Computed values

amorphous Si3N4 with 4.3 F and 4.3 NH per nm², surface N atom (bonded to H and 2 Si, and to W of the adsorbate; 0.7 Å below the adsorbate-free surface's top heavy atom) beside intact adsorbed WF6, coverage 0.86 per nm²; HSE06 ΔSCF on r2SCAN+rVV10 geometries (remark: its lab check passed, but had no case like this; one small patch, and a learned potential made the glass; the surface is metastable, as it has a lower form; at best metastable, as a reacted form is lower); N 1s binding energy (referenced to the vacuum level of the adsorbate-free surface, calibrated to one measured line): 403.86 eV; N 1s chemical shift referenced to the substrate's own N 1s line: 0.95 eV